Crystal & Case & Functional & Remark & Result \\
\hline
bare Rh(111) & Si atom (bonded to 3 C and Cl) of intact adsorbed SiMe3Cl, coverage 1.01 per nm² & r2SCAN+rVV10 & at best metastable, as a reacted form is lower & shortest bond length Si-C 1.85 Å; longest bond length Si-C 1.86 Å; bond length Si-Cl 2.14 Å; height above the adsorbate-free surface's top heavy atom 3.8 Å \\
amorphous Si3N4 with 4.3 NH2 and 4.3 NH per nm² & Si atom (in C3H9Si; bonded to 3 C, and to N of the surface) of reacted SiHMe3 (split into C3H9Si (on N) and H (on Si)), coverage 0.86 per nm² & r2SCAN+rVV10 & one small patch, and a learned potential made the glass; the surface is metastable, as it has a lower form; other products may be lower & shortest bond length Si-C 1.87 Å; longest bond length Si-C 1.89 Å; bond length Si-N (to the surface) 1.73 Å; height above the adsorbate-free surface's top heavy atom 1.3 Å \\
bare InP(110) surface & Si atom (in C3H9Si; bonded to 3 C, and to P of the surface) of the adsorbed product of the step SiMe3(NMe2) → SiMe3* + NMe2*, coverage 0.68 × 10¹⁴ cm⁻² & r2SCAN+rVV10 & the product may have lower forms & shortest bond length Si-C 1.86 Å; longest bond length Si-C 1.88 Å; bond length Si-P (to the surface) 2.27 Å; height above the adsorbate-free surface's top heavy atom 1.7 Å \\
dried non-crystalline SiO$_{2}$ with strained, surface-exposed Si and free OH at an areal density of 1.4 nm⁻² & Si atom (in C3H9Si; bonded to 3 C, and to O of the surface) of reacted SiHMe3 (split into C3H9Si (on O) and H (on Si)), coverage 0.69 × 10¹⁴ cm⁻² & r2SCAN+rVV10 & one small patch, and a learned potential made the glass; the surface is metastable, as it has a lower form; other products may be lower & shortest bond length Si-C 1.86 Å; longest bond length Si-C 1.87 Å; bond length Si-O (to the surface) 1.65 Å; height above the adsorbate-free surface's top heavy atom 0.5 Å \\
Mo(110), with half a layer of O in threefold hollows (2×1) & Si atom (in C3H9Si; bonded to 3 C, and to O of the surface) of reacted SiMe3(OMe) (split into C3H9Si (on O) and CH3O (on Mo)), coverage 0.89 per nm² & r2SCAN+rVV10 & other products may be lower & shortest bond length Si-C 1.86 Å; longest bond length Si-C 1.87 Å; bond length Si-O (to the surface) 1.71 Å; height above the adsorbate-free surface's top heavy atom 2.0 Å \\
hydroxylated bixbyite Y2O3(111), with 3.1 bridging OH per nm² & Si atom (in C3H9Si; bonded to 3 C, and to O of the surface) of the adsorbed product of the step O-H* + SiMe3(NMe2) → O-SiMe3* + HNMe2, coverage 0.52 per nm² & r2SCAN+rVV10 & the product may have lower forms & shortest bond length Si-C 1.87 Å; longest bond length Si-C 1.89 Å; bond length Si-O (to the surface) 1.63 Å; height above the adsorbate-free surface's top heavy atom 1.5 Å \\
gaseous (hexafluoroacetylacetonato)(vinyltrimethylsilane)copper (Cu(hfac)(vtms)) & Si atom (bonded to 4 C), in the isolated-molecule limit & r2SCAN+rVV10 & - & shortest bond length Si-C 1.86 Å; longest bond length Si-C 1.88 Å \\
bare Si(100) p(2×2) surface with tilted dimers & Si atom (in C3H9Si; bonded to 3 C, and to Si of the surface) of the adsorbed product of the step SiMe3(NMe2) → SiMe3* + NMe2*, coverage 0.85 × 10¹⁴ cm⁻² & r2SCAN+rVV10 & the product may have lower forms & shortest bond length Si-C 1.87 Å; longest bond length Si-C 1.88 Å; bond length Si-Si (to the surface) 2.36 Å; height above the adsorbate-free surface's top heavy atom 1.9 Å \\
clean rutile TiO$_{2}$(110) & Si atom (in C3H9Si; bonded to 3 C, and to O of the surface) of the adsorbed product of the step SiMe3(NMe2) → SiMe3* + NMe2*, coverage 0.87 × 10¹⁴ cm⁻² & r2SCAN+rVV10 & the product may have lower forms & shortest bond length Si-C 1.86 Å; longest bond length Si-C 1.87 Å; bond length Si-O (to the surface) 1.69 Å; height above the adsorbate-free surface's top heavy atom 1.7 Å \\
non-crystalline InGaZnO$_{4}$ carrying 6.9 OH per nm² of surface & Si atom (in C3H9Si; bonded to 3 C, and to O of the surface) of the adsorbed product of the step O-H* + SiMe3(NMe2) → O-SiMe3* + HNMe2, coverage 0.86 × 10¹⁴ cm⁻² & r2SCAN+rVV10 & one small patch, and a learned potential made the glass; the surface is metastable, as it has a lower form; the product may have lower forms & shortest bond length Si-C 1.86 Å; longest bond length Si-C 1.88 Å; bond length Si-O (to the surface) 1.63 Å; height above the adsorbate-free surface's top heavy atom 0.8 Å \\
clean c-TaN(100) with a distorted structure & Si atom (bonded to 3 C and Cl) of intact adsorbed SiMe3Cl, coverage 0.65 × 10¹⁴ cm⁻² & r2SCAN+rVV10 & the thin slab distorts; the surface is metastable, as it has a lower form; at best metastable, as a reacted form is lower & shortest bond length Si-C 1.85 Å; longest bond length Si-C 1.86 Å; bond length Si-Cl 2.13 Å; height above the adsorbate-free surface's top heavy atom 3.2 Å \\
bare GaAs(110) surface & Si atom (in C3H9Si; bonded to 3 C, and to As of the surface) of the adsorbed product of the step SiMe3(NMe2) → SiMe3* + NMe2*, coverage 0.74 × 10¹⁴ cm⁻² & r2SCAN+rVV10 & the product may have lower forms & shortest bond length Si-C 1.86 Å; longest bond length Si-C 1.87 Å; bond length Si-As (to the surface) 2.38 Å; height above the adsorbate-free surface's top heavy atom 1.8 Å \\
pristine ruthenium (0001) substrate & Si atom (in C3H9Si; bonded to 3 C, and to 3 Ru of the surface) of reacted SiHMe3 (split into C3H9Si (on Ru) and H (on Ru)), coverage 0.99 × 10¹⁴ cm⁻² & r2SCAN+rVV10 & other products may be lower & shortest bond length Si-C 1.89 Å; longest bond length Si-C 1.93 Å; shortest bond length Si-Ru (to the surface) 2.42 Å; longest bond length Si-Ru (to the surface) 2.70 Å; height above the adsorbate-free surface's top heavy atom 2.1 Å \\
(2×2)-O_fcc/Ir(111) at θ_O = 0.25 & Si atom (in C3H9Si; bonded to 3 C, and to O of the surface) of reacted SiMe3Cl (split into C3H9Si (on O) and Cl (on Ir)), coverage 0.98 × 10¹⁴ cm⁻² & r2SCAN+rVV10 & other products may be lower & shortest bond length Si-C 1.85 Å; longest bond length Si-C 1.86 Å; bond length Si-O (to the surface) 1.72 Å; height above the adsorbate-free surface's top heavy atom 1.9 Å \\
pristine copper (111) substrate & Si atom (bonded to 3 C and Cl) of intact adsorbed SiMe3Cl, coverage 1.14 × 10¹⁴ cm⁻² & r2SCAN+rVV10 & - & shortest bond length Si-C 1.85 Å; longest bond length Si-C 1.86 Å; bond length Si-Cl 2.12 Å; height above the adsorbate-free surface's top heavy atom 3.9 Å \\
hydroxylated hexagonal La$_{2}$O$_{3}$(0001) (10.0 OH/nm²) & Si atom (in C3H9Si; bonded to 3 C, and to O of the surface) of the adsorbed product of the step O-H* + SiMe3(NMe2) → O-SiMe3* + HNMe2, coverage 0.83 × 10¹⁴ cm⁻² & r2SCAN+rVV10 & one of several forms of this termination; the surface is metastable, as it has a lower form; the product may have lower forms & shortest bond length Si-C 1.87 Å; longest bond length Si-C 1.89 Å; bond length Si-O (to the surface) 1.62 Å; height above the adsorbate-free surface's top heavy atom 1.5 Å \\
pristine aluminum (111) substrate & Si atom (in C3H9Si; bonded to 3 C, and to Al of the surface) of the adsorbed product of the step SiMe3(NMe2) → SiMe3* + NMe2*, coverage 0.91 × 10¹⁴ cm⁻² & r2SCAN+rVV10 & the product may have lower forms & shortest bond length Si-C 1.88 Å; longest bond length Si-C 1.89 Å; bond length Si-Al (to the surface) 2.55 Å; height above the adsorbate-free surface's top heavy atom 2.8 Å \\
clean (0001) face of Al$_{2}$O$_{3}$ in the alpha phase & Si atom (bonded to 2 C and 2 N) of intact adsorbed SiMe2(NMe2)2, coverage 0.73 × 10¹⁴ cm⁻² & r2SCAN+rVV10 & at best metastable, as a reacted form is lower & shortest bond length Si-C 1.85 Å; longest bond length Si-C 1.88 Å; shortest bond length Si-N 1.86 Å; longest bond length Si-N 1.87 Å; height above the adsorbate-free surface's top heavy atom 2.8 Å \\